Simulation summary

MgNi2Te3 [P6322], +1.6% biaxial strain in the (0001) plane by MGGAC -> D(E) averaged from about 0.4 eV below to about 0.4 eV above EF 0.579 states/eV per atom
Ba2MnNiAs2N [P1], spins 120° spiral by DFT-PBEsol -> D(E) averaged from about 0.4 eV below to about 0.4 eV above EF 0.520 states/eV per atom, largest local magnetic moment (spin contribution) 1.131 Bohr magnetons, E − E(FM start) 29.52 meV per Mn atom
YZnPb [P6_3/mmc] by TM -> D(E) averaged from about 0.4 eV below to about 0.4 eV above EF 0.206 states/eV per atom
LaCr12 [I4/mmm] by DFT-PBEsol -> D(E) averaged from about 0.4 eV below to about 0.4 eV above EF 1.188 states/eV per atom